- MgN₂Ni₆Zn (space group Fm3̄m, #225): PBEsol with the coupling to phonons Sommerfeld constant γ 29.37 mJ/(mol K²)
- N₄OTi₅ (space group Immm, #71): PBEsol with the coupling to phonons Sommerfeld constant γ 23.03 mJ/(mol K²)
- I₃La₄Pb₂ (space group P3̄m1, #164): PBEsol with the coupling to phonons Sommerfeld constant γ 7.77 mJ/(mol K²)
- TiNbB2 (space group Amm2): PBEsol with the coupling to phonons Sommerfeld constant γ 5.10 mJ/(mol K²)
- ZrCu2Zn (space group Fm-3m): PBEsol with the coupling to phonons Sommerfeld constant γ 4.06 mJ/(mol K²)
- S₄Sc₅Se (space group R3̄m, #166): PBEsol with the coupling to phonons Sommerfeld constant γ 22.32 mJ/(mol K²)
- OSbSc₂ (space group Pmmn, #59): PBEsol with the coupling to phonons (remark: relaxed again into space group P4/nmm) Sommerfeld constant γ 4.93 mJ/(mol K²)